Q: What does r2SCAN+rVV10 give for ordered CdS0.75Se0.25 [Pmm2]?
A: The formation energy is -0.60 eV atom⁻¹.

Task: estimate the HSE06 result for HfBi [P213].
Answer: formation energy -0.29 eV atom⁻¹

Q: What does optB88-vdW give for Mo3TaS7Se [Cm] (remark: doubtful: it includes the strain energy of another functional's geometry)?
A: The formation energy is -1.11 eV atom⁻¹.

Q: What does PBEsol give for NbAlN [P4/nmm]?
A: The formation energy is -0.67 eV atom⁻¹.

Q: What does RPA@r2SCAN give for TiScP2 [P4/mmm]?
A: The formation energy is -1.33 eV atom⁻¹.

Task: estimate the r2SCAN result for Al6N5Sb [R3].
Answer: formation energy -1.01 eV atom⁻¹

Q: What does LDA give for C7H5IO2 [P21] (remark: doubtful: it includes the strain energy of another functional's geometry)?
A: The formation energy is -0.25 eV atom⁻¹.

Task: estimate the MS0 result for YRu4Si6 [I-42m].
Answer: formation energy -0.42 eV atom⁻¹

Q: What does r2SCAN give for ordered In0.4Ga0.4Al0.2Sb [C2]?
A: The formation energy is -0.23 eV atom⁻¹.

Q: What does TPSS give for Mg6Ca3Sb2PAs3 [P31m] (remark: doubtful: it includes the strain energy of another functional's geometry)?
A: The formation energy is -0.92 eV atom⁻¹.

Task: estimate the RPA@r2SCAN result for SnIr2B2 [I4/mmm].
Answer: formation energy -0.07 eV atom⁻¹

Task: estimate the PBEsol result for In3Fe3Mn2 [Pmmm] (remark: doubtful: it relaxed to a cell whose proportions differ from the given one's by over 8%).
Answer: formation energy 0.23 eV atom⁻¹

Task: estimate the HSE06 result for Sn2ZrS3Se3 [R3] (remark: doubtful: it includes the strain energy of another functional's geometry).
Answer: formation energy -0.75 eV atom⁻¹

Task: estimate the r2SCAN result for Sr3Fe2SnSe9 [P-3m1] (remark: doubtful: it includes the strain energy of another functional's geometry).
Answer: formation energy -0.82 eV atom⁻¹

Task: estimate the rMS-RPBEl result for BiMg2KRbSb [Aem2] (remark: doubtful: it includes the strain energy of another functional's geometry).
Answer: formation energy -0.50 eV atom⁻¹

Q: What does r2SCAN give for Ni4PdPtFe2 [Pmm2]?
A: The formation energy is -0.16 eV atom⁻¹.

Task: estimate the PET-OMat-S (machine-learned potential) result for WTi4C2N3 [R3m].
Answer: formation energy -1.08 eV atom⁻¹

Task: estimate the AM05 result for CuPd2Ge [Fm-3m] (remark: doubtful: it includes the strain energy of another functional's geometry).
Answer: formation energy -0.35 eV atom⁻¹

Task: estimate the optB88-vdW result for Ag3Pt4W [I4/mmm] (remark: doubtful: it includes the strain energy of another functional's geometry).
Answer: formation energy -0.01 eV atom⁻¹

Task: estimate the PET-OMAD-S (machine-learned potential) result for ordered Cd0.75Mg0.25Se0.625Te0.375 [P3m1].
Answer: formation energy -0.62 eV atom⁻¹

Task: estimate the WC result for Ga2InBAs4 [P-4m2] (remark: doubtful: it includes the strain energy of another functional's geometry).
Answer: formation energy -0.04 eV atom⁻¹

Q: What does PET-OMAD-S (machine-learned potential) give for Ga6AsP5 [R3]?
A: The formation energy is -0.38 eV atom⁻¹.

Q: What does LDA give for HfCaN2 [Imma] (C2/m-ordered) (remark: doubtful: it includes the strain energy of another functional's geometry)?
A: The formation energy is -2.11 eV atom⁻¹.

Q: What does AM05 give for ordered ZrSi1.5Ge0.5 [Amm2] (remark: doubtful: it includes the strain energy of another functional's geometry)?
A: The formation energy is -0.74 eV atom⁻¹.

Task: estimate the PET-OMat-S (machine-learned potential) result for Ti2Co3Si [P-3m1].
Answer: formation energy -0.55 eV atom⁻¹

Q: What does LDA give for Y4SiPTe2 [Imma]?
A: The formation energy is -1.39 eV atom⁻¹.

Task: estimate the r2SCAN result for ordered Ge0.5Sn2.5C [Pm] (remark: doubtful: it includes the strain energy of another functional's geometry).
Answer: formation energy 0.61 eV atom⁻¹

Q: What does LDA give for Pt6V2B [Fm-3m] (remark: doubtful: it includes the strain energy of another functional's geometry)?
A: The formation energy is -0.27 eV atom⁻¹.

Task: estimate the rev-vdW-DF2 result for Ga2InSe3 [C2/m].
Answer: formation energy -0.50 eV atom⁻¹

Q: What does r2SCAN give for Bi2InS4 [Pbam]?
A: The formation energy is -0.41 eV atom⁻¹.

Q: What does SG4 give for Bi2La [Pnma] (remark: doubtful: it includes the strain energy of another functional's geometry)?
A: The formation energy is -0.79 eV atom⁻¹.

Q: What does r2SCAN+D4 give for ordered Mg0.5Zn0.5S0.25Te0.75 [R3m] (remark: doubtful: it includes the strain energy of another functional's geometry)?
A: The formation energy is -0.83 eV atom⁻¹.